First-principles data

transition-state theory on rev-vdW-DF2//r2SCAN+rVV10 gives the ligand transfer F* + SnCl2 → Cl* + SnFCl, which hands Cl to a top Si atom (originally bonded to 3 O and 1 F) on α-cristobalite SiO2(101) at a surface fluorine density of 4.9 nm⁻² (surface unit cell of 1.63 nm²) (remark: r2SCAN+rVV10 missed its lab check on barriers; a lower path may exist) a log10 of the rate per empty site in s⁻¹ for gas-phase reactant at 1 Torr crossing the barrier at 150 °C of -9.1, a log10 of the rate per empty site in s⁻¹ for gas-phase reactant at 1 Torr crossing the barrier at 250 °C of -7.2, a log10 of the rate per empty site in s⁻¹ for gas-phase reactant at 1 Torr crossing the barrier at 350 °C of -5.9, a log10 of the unimolecular rate constant in s⁻¹ at 150 °C, adsorbed state to transition state of -2.0, a log10 of the unimolecular rate constant in s⁻¹ at 250 °C, adsorbed state to transition state of 0.7 and a log10 of the unimolecular rate constant in s⁻¹ at 350 °C, adsorbed state to transition state of 2.6.